DFT results

Q: What does r²SCAN give for a (1 0 1)-oriented surface of tetragonal barium calcium tungstate (I4/m) (terminated by a half-occupied layer of Ca, with BaO beneath)?
A: The outer atoms move out from slab middle (Ca) is -0.24 Å.